First-principles data

compound & symmetry & case & theory & result \\
\hline
BaPt2As & I-42d & -2% uniaxial strain along [110] & r2SCAN+SOC & energy difference ΔE with respect to the unstrained lattice 1.243 meV/atom; applied uniaxial stress (σ > 0 for tension) -0.730 GPa \\
FeSeS & Pmn21 & +1.5% shear strain between [010] and [001] & SOGGA & energy difference ΔE with respect to the unstrained lattice 1.499 meV/atom; τ_shear 2.252 GPa \\
SiGe & P-4m2 & under uniaxial strain of +3% in the [100] direction & r2SCAN & energy difference ΔE with respect to the unstrained lattice 8.820 meV/atom; applied uniaxial stress (σ > 0 for tension) 4.443 GPa \\
Ca2Sn3O8 & C2/m & +2% uniaxial strain along [010] & PBEsol & energy difference ΔE with respect to the unstrained lattice 2.823 meV/atom; applied uniaxial stress (σ > 0 for tension) 3.249 GPa \\
Fr5CuO2Po & P4/mmm & under uniaxial strain of +1% in the [110] direction & PBEsol & energy difference ΔE with respect to the unstrained lattice 0.212 meV/atom; applied uniaxial stress (σ > 0 for tension) 0.182 GPa \\
MgZnCuInS4 & I-4 & +4.5% shear strain between [001] and [110] & PBEsol & energy difference ΔE with respect to the unstrained lattice 4.814 meV/atom; τ_shear 1.650 GPa \\
CsKBe2Br6 & Cm & -0.75% isotropic strain within the (100) plane & r2SCAN & energy difference ΔE with respect to the unstrained lattice 0.437 meV/atom; average in-plane stress (tensile positive) -0.299 GPa \\
2H-molybdenum(IV) telluride & - & +2% isotropic strain within the (0001) plane & rev-vdW-DF2 & energy difference ΔE with respect to the unstrained lattice 8.479 meV/atom; average in-plane stress (tensile positive) 2.806 GPa \\
α-cristobalite SiO2 & P41212 & +1% uniaxial strain along [001] & r2SCAN & energy difference ΔE with respect to the unstrained lattice 0.197 meV/atom; applied uniaxial stress (σ > 0 for tension) 0.429 GPa \\
Si2CN4 & Aea2 & +2.4% uniaxial strain along [100], other dimensions held & r2SCAN+rVV10 & energy difference ΔE with respect to the unstrained lattice 3.936 meV/atom; applied uniaxial stress (σ > 0 for tension) 4.145 GPa \\
KTaO3 & Pm-3m & -0.75% biaxial strain in the (110) plane & r2SCAN & energy difference ΔE with respect to the unstrained lattice 2.108 meV/atom; average in-plane stress (tensile positive) -3.269 GPa \\
MgCdZnO3 & P3m1 & -1.5% isotropic strain within the (0001) plane & r2SCAN & energy difference ΔE with respect to the unstrained lattice 3.826 meV/atom; average in-plane stress (tensile positive) -3.031 GPa \\
BeO & F-43m & -1.5% biaxial strain in the (001) plane & r2SCAN & energy difference ΔE with respect to the unstrained lattice 4.065 meV/atom; average in-plane stress (tensile positive) -6.055 GPa \\
wolframite-type zinc tungsten oxide & - & under uniaxial strain of -1% in the [010] direction & PBEsol & energy difference ΔE with respect to the unstrained lattice 0.493 meV/atom; applied uniaxial stress (σ > 0 for tension) -1.459 GPa \\
CsRbGeBr4 & I4mm & -1% isotropic strain within the (110) plane & PBEsol & energy difference ΔE with respect to the unstrained lattice 0.693 meV/atom; average in-plane stress (tensile positive) -0.309 GPa \\
ScAlCO & P63mc & under uniaxial strain of +1.6% in the [1-100] direction & PBEsol & energy difference ΔE with respect to the unstrained lattice 2.677 meV/atom; applied uniaxial stress (σ > 0 for tension) 4.788 GPa \\
LaBi2O4Br & P4/mmm & under uniaxial strain of -1.6% in the [100] direction & r2SCAN & energy difference ΔE with respect to the unstrained lattice 1.759 meV/atom; applied uniaxial stress (σ > 0 for tension) -1.885 GPa \\
Na2MgZrSe4 & P2/m & +0.5% biaxial strain in the (010) plane & r2SCAN & energy difference ΔE with respect to the unstrained lattice 0.329 meV/atom; average in-plane stress (tensile positive) 0.454 GPa \\
Na2NiZnO4 & P2/m & +2.4% uniaxial strain along [100] & HSE06 & energy difference ΔE with respect to the unstrained lattice 3.598 meV/atom; applied uniaxial stress (σ > 0 for tension) 4.641 GPa \\
Ca2SnF8 & C2/m & +1.5% shear strain between [010] and [001] & SCAN+rVV10 & energy difference ΔE with respect to the unstrained lattice 0.139 meV/atom; τ_shear 0.217 GPa \\
Nb2Ni & I4/mcm & +2.4% biaxial strain in the (100) plane & MACE-MPA-0 (machine-learned potential) & energy difference ΔE with respect to the unstrained lattice 10.39 meV/atom; average in-plane stress (tensile positive) 4.166 GPa \\
beta-lead(IV) oxide & P42/mnm & +1.5% equibiaxial strain in (110), other strain components zero & r2SCAN+SOC & energy difference ΔE with respect to the unstrained lattice 7.750 meV/atom; average in-plane stress (tensile positive) 5.642 GPa \\
stannite CZGSe & I-42m & -2% isotropic strain within the (001) plane & LDA & energy difference ΔE with respect to the unstrained lattice 4.710 meV/atom; average in-plane stress (tensile positive) -1.791 GPa \\
chalcostibite CuSbS2 & Pnma & +3% uniaxial strain along [100], other dimensions held & r2SCAN & energy difference ΔE with respect to the unstrained lattice 6.185 meV/atom; applied uniaxial stress (σ > 0 for tension) 3.056 GPa \\